At the r²SCAN level, orthorhombic Pt2NiSi in Pnma, No. 62 shows a ΔHf of -0.51 eV atom⁻¹.
According to DD-r²SCANH with spin-orbit coupling, tetragonal CaCu2O4 in I41/a, No. 88 has a calculated energy band gap of 2.06 eV.